Simulation summary

At the r2SCAN meta-GGA level, cobalt in an interstitial position in TiTaN2 in I4_1/amd (ordered phase of the alloy) shows a Co Bader charge of 0.14 e, a magnetic moment on the Co atom of 0.0 μ_B, a relaxation volume of 16.0 Å³, a shortest Co-N interatomic distance of 1.86 Å and a shortest Co-Ti interatomic distance of 2.09 Å.

According to r2SCAN on r2SCAN+rVV10 geometries, a surface Co atom (bonded to 2 H and 9 Co; 0.1 Å above the adsorbate-free surface's top heavy atom; one of 2 alike) beside reacted H2 (split into 2 × H (on Co)) on clean Co(0001) (at a coverage of 1.19/nm²) (remark: other products may be lower) has a net Bader charge of the cobalt atom in the ground state of 0.14 e, a Bader charge of Co with the core hole (hole charge included) of 0.01 e, a ground-state spin moment localized on Co of 1.76 μ_B and a local spin moment of Co in the presence of the core hole of 0.40 μ_B.

At the r2SCAN meta-GGA level, interstitial Co in a-SiCN:H with 39 at.% H (q = 0, average of the lowest-energy sites of the cells) (remark: the glass is a bond-switching model) shows a q_Bader(Co) of 0.45 e and a total spin magnetic moment of 1.5 μ_B.

According to rev-vdW-DF2, Co single atom + V_S(top) in free-standing 1H-NbS2 monolayer (adatom binding site reached from the lower side) has a q_Bader(Co) of 0.23 e, a Hirshfeld moment on Co of 0.00 μ_B, a total spin magnetic moment of 0 μ_B, a nearest-neighbor Co–S distance of 2.06 Å and a nearest-neighbor Co–Nb distance of 2.62 Å.

According to r2SCAN meta-GGA, interstitial Co in TiSi2 in Fddd has a Co Bader charge of -2.12 e, a magnetic moment on the Co atom of 0.0 μ_B, a relaxation volume of 15.9 Å³, a shortest Co-Si interatomic distance of 2.05 Å and a shortest Co-Ti interatomic distance of 2.52 Å.

At the r2SCAN+rVV10 level, single Co atom on freestanding 1T-PtSe2 monolayer with one Se vacancy in the top Se layer (binding site reached from above the sheet) shows a q_Bader(Co) of 0.58 e, a Hirshfeld moment on Co of 1.91 μ_B, a total spin magnetic moment of 1 μ_B and a nearest-neighbor Co–Pt distance of 2.42 Å.

According to r2SCAN meta-GGA, a substitutional cobalt dopant in W (wolfram) in Pm-3n (energetically preferred site among the inequivalent ones) has a Co Bader charge of -0.43 e, a magnetic moment on the Co atom of 1.56 μ_B, a relaxation volume of -5.6 Å³ and a shortest Co-W interatomic distance of 2.78 Å.

At the r2SCAN meta-GGA level, an excess Co atom in non-crystalline HfO2 (q = +2, average of the lowest-energy sites of the cells) (remark: a learned potential made the glass) shows a q_Bader(Co) of 1.31 e and a total spin magnetic moment of 3 μ_B.

At the r2SCAN on r2SCAN+rVV10 geometries level, a surface Co atom (bonded to 2 H and 7 Si; 0.3 Å below the adsorbate-free surface's top heavy atom) beside reacted H2 (split into 2 × H (on Co and Si)) on bare CoSi2(111), ending in a Si-Co-Si trilayer (coverage 0.91 per nm²) (remark: other products may be lower) shows a net Bader charge of the cobalt atom in the ground state of -0.63 e and a Bader charge of Co with the core hole (hole charge included) of -0.45 e.